Task: estimate the SevenNet-l3i5 (machine-learned potential) result for NbRu5RhAl5 (I-4m2).
Answer: enthalpy of formation -0.74 eV per atom